When B$_5$N$_3$P$_2$ (space group Cm, monoclinic) is calculated with PET-OMAD-S (machine-learned potential), the modulus of rigidity (Hill average) is 67.62 GPa, the VRH Young's modulus is 174.8 GPa, the Poisson's ratio (Voigt–Reuss–Hill average) is 0.293, the longitudinal wave velocity of the polycrystalline aggregate is 9.341 km s⁻¹, the aggregate shear-wave velocity V$_S$ is 5.056 km s⁻¹ and the elastic Debye temperature θ$_D$ is 781.8 K.